First-principles data

orthorhombic barium vanadium sulfide (Cmc2_1, orthorhombic); DFT (r2SCAN) (remark: elastically unstable); C11: 78.6 GPa; C12: 25.0 GPa; C13: 7.4 GPa; C22: 44.2 GPa; C23: 7.5 GPa; C33: 80.1 GPa
Y6Sb2TeSe3 (C2/m, monoclinic); r2SCAN+rVV10; C44: 79.0 GPa; C55: 35.4 GPa; C66: 30.2 GPa; C15: 20.5 GPa; C25: -13.1 GPa; C35: -11.1 GPa